r2SCAN+rVV10 run on otherwise Cl-covered Si(001)-2×1, reaction H* + H* → H2(g) (recombinative desorption) at the two atoms of one dimer (Si-H and Ge-H), 2.36 nm² cell (remark: other bonds change too; the surface rearranged as it relaxed) finished: ΔE_ZPE of activation = -0.09 eV, ΔE_ZPE of the reaction, with the products at infinite separation = -0.15 eV
ωB97M-V//ωB97X-D3(BJ) run on reaction CoH₂F(g) + e⁻ → CoHF⁻(g) + H(g) (remark: not checked against measurements; a ground state's spin is unsure; a species has a lower, rearranged form) finished: thermochemical reaction threshold ΔE(0 K) = -0.95 eV
PBE0-D3(BJ) on r2SCAN+rVV10 geometries run on amorphous carbon-doped silicon oxide (SiCOH) with a methyl/Si molar ratio of one third (represented by Si₃₀C₁₀O₅₅H₃₀), reaction Si-CH3 + HCl → Si-Cl + CH4 of one molecule with one Si-CH3 bond, at one 1.84 Å Si–C linkage selected for a low-energy saddle point, target Si bonded to 3 O and 1 C, leaving C to 3 H and 1 Si, with Si–C–X angles of 110°, 111° and 112° (remark: not checked against measurements; the glass is a bond-switching model) finished: insertion energy of the intact molecule from the gas phase to a site beside the bond in the empty glass = -0.40 eV
CCSD(T)//ωB97X-D3(BJ) run on gas-phase ion-pair formation e⁻ + GeHEt → GeH⁻ + C2H5⁺ + e⁻ (remark: not checked against measurements) finished: thermochemical reaction threshold ΔE(0 K) = 9.48 eV
ωB97M-V//ωB97X-D3(BJ) run on gas-phase PH₃ elimination from Rh(PH₃)⁺ leaving bare Rh⁺ (remark: not checked against measurements; an atom's spin-orbit lowering may be too small) finished: fragmentation energy at 0 K = 2.20 eV
DFT (r2SCAN) run on Al₃Ni₂ (space group P3̄m1), Mg substituting for Al, Al site with multiplicity 1 and Wyckoff letter a finished: relaxation volume in a 180-site supercell = 4.1 Å3, separation between the defect atom and its nearest Ni neighbour = 2.48 Å, QTAIM charge of the Mg defect atom = 1.58 e
TASK run on an O vacancy with added N near the interface of amorphous SiO2 on amorphous InGaZnO4, 1.3 Å into the amorphous InGaZnO4 from interface 1 (remark: one site in one model; a metastable level in HSE06; the glass itself may hold the carrier; includes a wider rearrangement of the stack; the same calculation in HSE06 missed its lab check) finished: E(+2/+1) − E_V, with E_V of amorphous InGaZnO₄ = 0.87 eV
HSE06 on r2SCAN geometries run on amorphous InGaZnO4 of low density (5.24 g/cm³), O atom (bonded to 1 In, 1 Ga and 1 Zn at 1.77 to 2.11 Å), defect-free, quenched sample 7 (remark: such values missed their lab check; a learned potential made the glass) finished: ¹⁷O QCC (C_Q) = 5.22 MHz
RPBE//rev-vdW-DF2 run on elementary step cyclo[CH(SiI₂)CHCHCHCH]_ads → cyclo[CH(SiI)CHCHCHCH]_ads + I_ads at the Si-terminated CoSi₂(111) surface (remark: the saddle has no imaginary mode on a rigid slab; the top lies below the separated reactants or products) finished: barrier height from the adsorbed reactant to the transition state = -0.04 eV
PBE0-D3(BJ)/SMD//B3LYP-D4 with 12 explicit outer waters run on dissociation of aqueous [Ru(C₂H₅O₇P₂)(H₂O)₄] into H⁺ and [Ru(C₂H₅O₇P₂)(OH)(H₂O)₃]⁻, ligand, in any protonation state: 1-hydroxyethane-1,1-diphosphonate (remark: the same calculation in ωB97M-V/SMD missed its lab check; the method's mean absolute error on like measurements is 2.2 log units) finished: ionisation constant pKa at 25 °C = 4.1
r2SCAN + Boltzmann transport run on fcc Rh(111) with one adsorbed Rh atom per cell, A = 100 Å² per surface cell (remark: this method missed its lab check) finished: diffuse scattering fraction 1 - p (0 for specular scattering) = 0.812, (ρ_film − ρ_0)·t/2 for a thick film with two identical surfaces = 4.21 μΩ cm nm, σ_d (diffuse scattering, per defect) = 17.9 Å², added resistivity × thickness versus the clean surface, scaled to one defect per nm² = 0.93 μΩ cm nm
DFT (r2SCAN) run on diamond (C), substitutional Zn atom finished: Bader charge of the Zn atom in charge state 0 = 0.91 e, Bader charge of the Zn atom in charge state -1 = 0.87 e, Bader charge of the Zn atom in charge state -2 = 0.83 e